Computed values

orthorhombic Na1 O5 V2 in Cmcm
functional: r2SCAN+rVV10
largest spin moment on one atom: 0.582 μB

orthorhombic O6 Pb1 Ru2 Sr1 in Pmma, Pmma order with 67% unlike pairs
functional: hybrid DFT (HSE06)
largest spin moment on one atom: 1.198 μB

orthorhombic Fe1 O6 Pt1 Sn2 in Cmmm
functional: DFT (r2SCAN)
largest spin moment on one atom: 3.690 μB

Li4Cr3NiO8 in C2/m
functional: DFT (r2SCAN)
largest spin moment on one atom: 2.810 μB

monoclinic Mn1 O8 Sn1 Ta2 in C2/m
functional: B3LYP
largest spin moment on one atom: 4.531 μB

cubic Bi1 Fe1 O6 Sr2 in Fm-3m
functional: LAK
remark: not the ground state
largest spin moment on one atom: 4.130 μB

trigonal Cd1 Mn3 Te4 in P-3m1
functional: LDA+SOC
largest spin moment on one atom: 4.022 μB

tetragonal Cd2 Co3 Cu3 N2 in P-4m2, +2.4% biaxial strain in the (001) plane
functional: HSE03
largest spin moment on one atom: 1.696 μB

rhombohedral Ba1 Fe2 Hf1 O6 in R3
functional: DFT (PBE)
largest spin moment on one atom: 3.738 μB

tetragonal Hf2 O8 Ti1 V1 in P-42m, on the lattice of Hf2ZrTiO8
functional: DFT (PBE)
largest spin moment on one atom: 0.962 μB

Gd2O2Se in P-3m1
functional: DFT (PBEsol)
largest spin moment on one atom: 6.776 μB

orthorhombic lutetium chromite, at 6 GPa
functional: DFT (r2SCAN)
remark: not the ground state
largest spin moment on one atom: 2.353 μB
observed: LuCrO3 (Pnma) at ambient pressure: ordered moment 2.51 μB (for Cr, 4.2 K)

rhombohedral Ca1 Li2 Mn3 O8 in R-3m
functional: RPBE
largest spin moment on one atom: 2.777 μB

tetragonal Cd1 Eu2 Zn1 in P4/mmm
functional: RPBE
largest spin moment on one atom: 6.979 μB

hexagonal B1 C2 Cr3 in P63mc
functional: DFT (PBE)
largest spin moment on one atom: 0.000 μB

Ba3V2Ge4O14 in C2
functional: PBE+U
largest spin moment on one atom: 1.870 μB